| formula | space group | system | expt. | functional | remark | result |
|---|---|---|---|---|---|---|
| monoclinic calcium acetylide-III | - | positive charge carriers (holes) | - | HSE06 + SOC | - | maximum S²σ/τ at 300 K 25 ×10¹⁰ W/(m K² s); maximum S²σ/τ at 600 K 39 ×10¹⁰ W/(m K² s); maximum S²σ/τ at 900 K 44 ×10¹⁰ W/(m K² s) |
| KAlP4O12 | C2/m | at 600 K | - | r2SCAN | - | Γ_4ph as a percentage of Γ_total for heat-carrying phonons 17; Wigner coherence term as a percentage of total κL 47 |
| TcBr3 | P63/mcm | - | - | HSE06 | - | theoretical band gap 1.5 eV |
| cubic Ca3Ge3Mo2O12 | Ia-3d, #230 | at T = 600 K | - | r2SCAN+U | - | cutoff frequency for 50% of the phonon heat transport in 100 nm grains 82 cm⁻¹; cutoff frequency for 90% of the phonon heat transport in 100 nm grains 195 cm⁻¹ |
| trigonal TlMnAs3S6 | P31c, #159 | - | - | r2SCAN | - | √⟨u²⟩ per Cartesian component for Tl at 298 K 0.193 Å; √⟨u²⟩ per Cartesian component for Mn at 298 K 0.136 Å; √⟨u²⟩ per Cartesian component for As at 298 K 0.140 Å; √⟨u²⟩ per Cartesian component for S at 298 K 0.146 Å |
| ZrO2 | Pca21 | W on Zr's site, in the growth that favours it most | - | r2SCAN with HSE06 band edges | further charges may be stable | energy of defect formation with the Fermi level at the gap centre -0.03 eV |
| monoclinic BaAuZn | C2/m, #12 | - | - | r2SCAN | - | Au NQCC (absolute value) 247 MHz; highest ν_NQR(Au) 126 MHz |
| SrPdAuZn | R3m | - | - | r2SCAN | - | electric field gradient Vzz at Au 22.8 ×10²¹ V/m²; (Vxx − Vyy)/Vzz at the Au site 0.00; Au NQCC (absolute value) 302 MHz; highest ν_NQR(Au) 151 MHz |
| cubic Ir3Ge7(100) on top of tetragonal Mo2N(001) | - | - | - | r2SCAN+rVV10 | the work of separation and contact potential missed their lab checks | Φ(film) − Φ(substrate) 0.65 eV |
| orthorhombic VPd4Au | Pmmm, #47 | - | - | r2SCAN | - | highest magnon speed 92 km s⁻¹ |
| rhombohedral barium hexafluorostannate (BaSnF6) | R-3, #148 | tin-site niobium (NbSn), in the growth limit that most favours this defect | - | r2SCAN with HSE06 band edges | - | energy of defect formation with the Fermi level at the gap centre -1.04 eV |
| hexagonal LaCuSi | P6_3/mmc, #194 | positive charge carriers (holes) | - | r2SCAN + SOC | The undoped crystal's own electrons and holes change the coefficient by 10 μV/K or more up to 10²¹ per cm³ at 300 K, up to 10²¹ at 600 K and up to 10²¹ at 900 K, and the second set's often at heavier doping and lower temperature too. Those values, of which some even have their sign reversed, hang on the overlap, and on giving electrons and holes the same relaxation time. r2SCAN can close a real gap. HSE06 gives these bands no gap | S (300 K, doping 1e+18 cm⁻³) -9 μV K⁻¹; S (300 K, doping 1e+19 cm⁻³) -9 μV K⁻¹; S (300 K, doping 1e+20 cm⁻³) -9 μV K⁻¹; S (300 K, doping 1e+21 cm⁻³) -2 μV K⁻¹ |
| Ba2Ca2BiSbO | I4mm | - | - | r2SCAN+rVV10 and r2SCAN | - | effective mass of the hole polaron 0.29 m0 |
| Sc11Nb3O24 | P1 | Sc on Nb's site, site 1a at 0.75 0.75 0.75, in the growth that favours it most | - | r2SCAN with HSE06 band edges | further charges may be stable | energy of defect formation with the Fermi level at the gap centre -0.03 eV |
| PtAg8Au2 | Immm | - | - | r2SCAN | - | electric field gradient Vzz at Pt 1.90 ×10²¹ V/m²; (Vxx − Vyy)/Vzz at the Pt site 0.41; electric field gradient Vzz at Au -7.03 ×10²¹ V/m²; (Vxx − Vyy)/Vzz at the Au site 0.86; Au NQCC (absolute value) 93.0 MHz; highest ν_NQR(Au) 51.9 MHz |
| orthorhombic CZSiS (Cu2ZnSiS4) | Pmn2_1, #31 | single point on the r2SCAN geometry | band gap 2.99 eV (wurtz-stannite, indirect, E perpendicular to c, extrapolated to 0 K) | G₀W₀@r2SCAN | - | theoretical band gap 2.8 eV |